We ran r2SCAN+rVV10 on PtTeI2 (P21/m) and found that its bulk modulus K is 30 GPa.
When strontium bismuth oxide (Sr6BiO8) (No. 225) is calculated with r2SCAN, the bulk modulus K is 86 GPa.
We ran r2SCAN+rVV10 on YZrN2 (R-3m) and found that its bulk modulus K is 220 GPa.
We ran r2SCAN on gold oxide (Au2O3) (No. 43) and found that its bulk modulus K is 104 GPa.
When Zr3GaC (Cmcm) is calculated with r2SCAN, the bulk modulus K is 140 GPa.
When the Rh-Hg-Tl compound RhHgTl3 (No. 221) is calculated with r2SCAN+rVV10, the bulk modulus K is 55 GPa.
When rubidium terbium sulfide (RbTbS2) (No. 166) is calculated with r2SCAN, the bulk modulus K is 47 GPa.
When gallium aluminum carbide (GaAl2C) (No. 194) is calculated with r2SCAN, the bulk modulus K is 115 GPa.